HSE06 on r2SCAN geometries gives an O atom (bonded to 3 In and 1 Zn; 3.18 Å from the defect) at an O vacancy holding one H (charge +1; as H on metal; the missing O was bonded to 3 In; nearest metals In at 2.1 Å, In at 2.3 Å, In at 2.5 Å, Zn at 3.4 Å and In at 3.5 Å) in amorphous multicomponent oxide with In, Ga and Zn cations in a mole ratio of 5:1:6 (remark: such values missed their lab check; a learned potential made the glass) a quadrupole coupling C_Q of ¹⁷O of 3.43 MHz.

HSE06 on r2SCAN geometries gives an O atom (bonded to 3 Zn at 1.85 to 1.89 Å) in amorphous Ga-Zn oxide (Ga:Zn = 1:2) (defect-free, quenched sample 7) (remark: such values missed their lab check; a learned potential made the glass) a quadrupole coupling C_Q of ¹⁷O of 4.01 MHz.

HSE06 on r2SCAN geometries gives an O atom (bonded to 2 In and 1 Ga; to 2 In and 2 Ga without the defect; 3.32 Å from the defect) at an O vacancy (charge +2; the missing O was bonded to 1 In and 2 Ga; nearest metals Ga at 2.1 Å, Ga at 2.2 Å, In at 2.9 Å, In at 3.3 Å and Ga at 3.4 Å) in a-InGaO (In:Ga = 1:2) (remark: such values missed their lab check; a learned potential made the glass) a quadrupole coupling C_Q of ¹⁷O of 3.31 MHz.

r2SCAN predicts that an O atom (bonded to 2 In and 2 Zn; 2.86 Å from the defect) at interstitial H (charge -1; as a hydroxyl; nearest metals Zn at 2.4 Å, Zn at 2.5 Å, Zn at 2.8 Å, Zn at 2.8 Å and Zn at 2.8 Å) in a-InZnO (In:Zn = 1:1) (remark: such values missed their lab check; a learned potential made the glass; it may ionize in a larger cell; metals trap two of the electrons, and in HSE06 such forms are almost never as stable as charge +1) has a quadrupole coupling C_Q of ¹⁷O of -1.04 MHz and a field-gradient asymmetry η of 0.21.

LAK on r2SCAN geometries gives an O atom (bonded to 4 In; 2.93 Å from the defect) at interstitial H (charge -1; as H on metal; nearest metals In at 1.8 Å, In at 1.9 Å, In at 3.0 Å, In at 3.1 Å and In at 3.1 Å) in a-InGaO (In:Ga = 3:1) (remark: such values missed their lab check; a learned potential made the glass; usually not the lowest form at this charge) a quadrupole coupling C_Q of ¹⁷O of -1.83 MHz.

LAK on r2SCAN geometries gives an O atom (bonded to 2 Ga and 1 Zn; 1.90 Å from the defect) at interstitial H (charge +1; as a hydroxyl; nearest metals Zn at 2.4 Å, Zn at 2.4 Å, Zn at 2.6 Å, Ga at 2.7 Å and Zn at 2.7 Å) in amorphous Ga-Zn oxide (Ga:Zn = 1:1) (remark: such values missed their lab check; a learned potential made the glass; includes a lasting rearrangement of the glass) a quadrupole coupling C_Q of ¹⁷O of 4.50 MHz.

LAK on r2SCAN geometries predicts that an O atom (bonded to 2 Ga and 1 Zn; 3.91 Å from the defect) at an O vacancy holding two H (charge 0; as two H on metals; the missing O was bonded to 3 Ga; nearest metals Ga at 1.7 Å, Ga at 1.9 Å, Ga at 2.3 Å, Ga at 3.3 Å and Ga at 3.4 Å) in a-GaZnO (Ga:Zn = 5:1) (remark: such values missed their lab check; a learned potential made the glass) has a quadrupole coupling C_Q of ¹⁷O of 5.86 MHz.

r2SCAN gives an O atom (bonded to 2 In, 1 Ga and 1 Zn at 1.90 to 2.21 Å) in amorphous In-Ga-Zn oxide (In:Ga:Zn = 3:2:1) (defect-free, quenched sample 3) (remark: such values missed their lab check; a learned potential made the glass) a quadrupole coupling C_Q of ¹⁷O of 2.67 MHz and a field-gradient asymmetry η of 0.57.

HSE06 on r2SCAN geometries predicts that an O atom (of a hydroxyl; neighbours Ga at 2.01 Å (which has 5 O), Zn at 2.02 Å (5 O), Ga at 2.21 Å (5 O); H at 0.976 Å; 0.98 Å from the defect) at two interstitial H from a split H2 (charge 0; as one H on metal and a hydroxyl; the metals nearest to either H are Zn at 1.6 Å, Ga at 2.4 Å, Zn at 2.5 Å, Ga at 2.6 Å and Zn at 2.7 Å) in a-InGaZnO₄ at a low density of 5.53 g/cm³ (remark: such values missed their lab check; a learned potential made the glass) has a quadrupole coupling C_Q of ¹⁷O of -5.22 MHz and a field-gradient asymmetry η of 0.60.

HSE06 on r2SCAN geometries gives an O atom (bonded to 3 Ga; 2.82 Å from the defect) at an O vacancy (charge 0; the missing O was bonded to 3 Ga; nearest metals Ga at 1.5 Å, Ga at 1.8 Å, Ga at 2.4 Å, Ga at 2.9 Å and In at 3.6 Å) in amorphous In-Ga oxide (In:Ga = 1:5) (remark: such values missed their lab check; a learned potential made the glass) a quadrupole coupling C_Q of ¹⁷O of 5.23 MHz.

r2SCAN gives an O atom (bonded to 3 In and 1 Ga; to 2 In and 1 Ga without the defect; 2.96 Å from the defect) at interstitial H (charge -1; as H on metal; nearest metals Ga at 1.8 Å, In at 1.9 Å, In at 3.0 Å, In at 3.6 Å and In at 3.7 Å) in a-InGaO (In:Ga = 1:1) (remark: such values missed their lab check; a learned potential made the glass; usually not the lowest form at this charge; includes a lasting rearrangement of the glass) a quadrupole coupling C_Q of ¹⁷O of 3.04 MHz and a field-gradient asymmetry η of 0.48.

LAK on r2SCAN geometries predicts that an O atom (bonded to 1 In, 1 Ga and 1 Zn; 2.77 Å from the defect) at an O vacancy with one H 3.9 Å away (charge -1; as H on metal; the missing O was bonded to 1 Ga and 3 Zn; the metals nearest to the vacant site are Ga at 1.6 Å, Zn at 1.6 Å, Ga at 2.0 Å, Ga at 3.2 Å and Ga at 3.3 Å) in amorphous In-Ga-Zn oxide (In:Ga:Zn = 1:3:2) (remark: such values missed their lab check; a learned potential made the glass; it may ionize in a larger cell; metals trap two of the electrons, and in HSE06 such forms are almost never as stable as charge +1) has a quadrupole coupling C_Q of ¹⁷O of 3.63 MHz.

HSE06 on r2SCAN geometries gives an O atom (bonded to 4 In; 3.11 Å from the defect) at an O vacancy with one H 2.8 Å away (charge -1; as H on metal; the missing O was bonded to 4 In; the metals nearest to the vacant site are In at 1.8 Å, In at 2.1 Å, In at 2.1 Å, In at 2.6 Å and In at 3.7 Å) in amorphous In2O3 (remark: such values missed their lab check; a learned potential made the glass; it may ionize in a larger cell; metals trap two of the electrons, and in HSE06 such forms are almost never as stable as charge +1) a quadrupole coupling C_Q of ¹⁷O of -2.48 MHz.

LAK on r2SCAN geometries predicts that an O atom (bonded to 2 Ga and 2 Zn; 4.00 Å from the defect) at an O vacancy (charge +2; the missing O was bonded to 1 In, 1 Ga and 1 Zn; nearest metals Zn at 2.5 Å, In at 2.8 Å, Ga at 2.9 Å, Ga at 3.2 Å and Zn at 3.3 Å) in amorphous multicomponent oxide with In, Ga and Zn cations in a mole ratio of 1:2:1 (remark: such values missed their lab check; a learned potential made the glass) has a quadrupole coupling C_Q of ¹⁷O of -1.93 MHz.

HSE06 on r2SCAN geometries predicts that an O atom (bonded to 2 Ga and 1 Zn; 3.63 Å from the defect) at interstitial H (charge -1; as a hydroxyl; nearest metals In at 2.3 Å, Zn at 2.3 Å, Zn at 2.6 Å, In at 2.7 Å and In at 2.8 Å) in amorphous In-Ga-Zn oxide (In:Ga:Zn = 3:1:1) (remark: such values missed their lab check; a learned potential made the glass; it may ionize in a larger cell; metals trap two of the electrons, and in HSE06 such forms are almost never as stable as charge +1) has a quadrupole coupling C_Q of ¹⁷O of 4.23 MHz.

HSE06 on r2SCAN geometries predicts that an O atom (bonded to 2 In and 1 Zn at 1.92 to 2.11 Å) in amorphous In-Ga-Zn oxide (In:Ga:Zn = 2:1:3) (defect-free, quenched sample 3) (remark: such values missed their lab check; a learned potential made the glass) has a quadrupole coupling C_Q of ¹⁷O of 5.82 MHz.

LAK on r2SCAN geometries predicts that an O atom (of a hydroxyl; neighbours Zn at 2.05 Å (which has 5 O), In at 2.20 Å (6 O); H at 0.969 Å; 0.97 Å from the defect) at interstitial H (charge +1; as a hydroxyl; nearest metals Zn at 2.4 Å, In at 2.6 Å, In at 2.8 Å, In at 2.8 Å and In at 3.4 Å) in amorphous In-Zn oxide (In:Zn = 2:1) (remark: such values missed their lab check; a learned potential made the glass; includes a lasting rearrangement of the glass) has a quadrupole coupling C_Q of ¹⁷O of -6.93 MHz and a field-gradient asymmetry η of 0.60.

r2SCAN gives an O atom (bonded to 3 In at 2.03 to 2.12 Å) in a-InZnO (In:Zn = 5:1) (quenched sample no. 5, free of defects) (remark: such values missed their lab check; a learned potential made the glass) a quadrupole coupling C_Q of ¹⁷O of 5.22 MHz and a field-gradient asymmetry η of 0.39.

r2SCAN gives an O atom (bonded to 1 In and 3 Zn; 3.55 Å from the defect) at an O vacancy (charge +2; the missing O was bonded to 1 In and 3 Zn; nearest metals Zn at 2.1 Å, Zn at 2.1 Å, In at 2.5 Å, Zn at 2.8 Å and In at 3.3 Å) in a-InZnO (In:Zn = 1:3) (remark: such values missed their lab check; a learned potential made the glass) a quadrupole coupling C_Q of ¹⁷O of -1.09 MHz and a field-gradient asymmetry η of 0.82.

HSE06 on r2SCAN geometries gives an O atom (bonded to 2 In and 2 Ga; 2.64 Å from the defect) at an O vacancy holding one H (charge +1; as H on metal; the missing O was bonded to 2 In and 2 Ga; nearest metals Ga at 2.0 Å, In at 2.0 Å, In at 2.2 Å, Ga at 2.5 Å and Ga at 3.7 Å) in a-InGaO (In:Ga = 2:1) (remark: such values missed their lab check; a learned potential made the glass) a quadrupole coupling C_Q of ¹⁷O of -2.44 MHz.

r2SCAN predicts that an O atom (bonded to 3 Ga; 3.96 Å from the defect) at interstitial H (charge -1; as H on metal; nearest metals Ga at 1.6 Å, Ga at 2.5 Å, Ga at 3.0 Å, Ga at 3.2 Å and Ga at 3.3 Å) in a-Ga₂O₃ (remark: such values missed their lab check; a learned potential made the glass; usually not the lowest form at this charge; includes a lasting rearrangement of the glass) has a quadrupole coupling C_Q of ¹⁷O of 4.70 MHz and a field-gradient asymmetry η of 0.47.

r2SCAN predicts that an O atom (bonded to 1 In and 2 Ga at 1.90 to 2.08 Å) in amorphous multicomponent oxide with In, Ga and Zn cations in a mole ratio of 1:4:1 (quenched sample no. 5, free of defects) (remark: such values missed their lab check; a learned potential made the glass) has a quadrupole coupling C_Q of ¹⁷O of 5.53 MHz and a field-gradient asymmetry η of 0.05.

r2SCAN predicts that an O atom (bonded to 3 Zn at 1.87 to 1.93 Å) in amorphous Ga-Zn oxide (Ga:Zn = 1:5) (defect-free, quenched sample 5) (remark: such values missed their lab check; a learned potential made the glass) has a quadrupole coupling C_Q of ¹⁷O of 2.77 MHz and a field-gradient asymmetry η of 0.09.

r2SCAN predicts that an O atom (bonded to 2 In, 1 Ga and 1 Zn at 1.88 to 2.26 Å) in amorphous In-Ga-Zn oxide (In:Ga:Zn = 5:1:3) (defect-free, quenched sample 5) (remark: such values missed their lab check; a learned potential made the glass) has a quadrupole coupling C_Q of ¹⁷O of 3.41 MHz and a field-gradient asymmetry η of 0.84.

HSE06 on r2SCAN geometries gives an O atom (bonded to 1 In and 3 Zn at 1.99 to 2.24 Å) in amorphous In-Zn oxide (In:Zn = 1:2) (defect-free, quenched sample 6) (remark: such values missed their lab check; a learned potential made the glass) a quadrupole coupling C_Q of ¹⁷O of 2.40 MHz.

HSE06 on r2SCAN geometries predicts that an O atom (bonded to 2 In and 2 Zn; 2.02 Å from the defect) at interstitial H (charge +1; as a hydroxyl; nearest metals Zn at 2.4 Å, Zn at 2.5 Å, Zn at 2.5 Å, Zn at 2.7 Å and In at 3.2 Å) in amorphous multicomponent oxide with In, Ga and Zn cations in a mole ratio of 1:1:4 (remark: such values missed their lab check; a learned potential made the glass) has a quadrupole coupling C_Q of ¹⁷O of 2.94 MHz.

r2SCAN predicts that an O atom (bonded to 2 In and 2 Ga at 1.89 to 2.42 Å) in amorphous In-Ga-Zn oxide (In:Ga:Zn = 2:3:1) (defect-free, quenched sample 3) (remark: such values missed their lab check; a learned potential made the glass) has a quadrupole coupling C_Q of ¹⁷O of 2.05 MHz and a field-gradient asymmetry η of 0.41.

LAK on r2SCAN geometries predicts that an O atom (bonded to 2 In and 2 Ga; 2.77 Å from the defect) at an O vacancy with one H 2.6 Å away (charge -1; as H on metal; the missing O was bonded to 3 In and 1 Zn; the metals nearest to the vacant site are Ga at 1.7 Å, In at 1.7 Å, In at 2.5 Å, In at 2.9 Å and Zn at 3.2 Å) in amorphous multicomponent oxide with In, Ga and Zn cations in a mole ratio of 4:1:1 (remark: such values missed their lab check; a learned potential made the glass; metals trap two of the electrons, and in HSE06 such forms are almost never as stable as charge +1) has a quadrupole coupling C_Q of ¹⁷O of 2.64 MHz.